| Formula | Space group | System | Method | Result |
|---|---|---|---|---|
| NOTi₄Zn₂ | C2/m, No. 12 | 2/2 superlattice | r2SCAN | energy of formation -1.3 eV/atom |
| Al₃BiTe₂ | I4/mmm, No. 139 | - | PBEsol | density of states within about 0.4 eV of the Fermi level 0.332 states/eV per atom |
| As₂Eu₄O | I4/mmm, No. 139 | - | SevenNet-0 (machine-learned potential) | energy of formation -1.7 eV/atom |
| KRbCu2C4 | P4/mmm | 1 + 1 superlattice | PBEsol+D3 | volume 23 Å³/atom |
| VTe2 | P-3m1 | - | SCAN+rVV10 | net moment 0.4 μB/atom |
| SrPtSnSiGe | P4mm | 1 + 1 superlattice | PET-OMAD-S (machine-learned potential) | energy of formation -0.7 eV/atom |
| CePtSi | I41md | - | HSE06 | energy of formation -1.2 eV/atom |
| CdCu₂Ni₂Y₂Zn | Pc, No. 7 | 2/2 superlattice | r2SCAN | density 7.057 g/cm³; mean distance to the nearest neighbour 2.541 Å; lattice constant a 5.049 Å; lattice constant b 8.612 Å; lattice constant c 7.441 Å; β of the conventional cell 119.2 ° |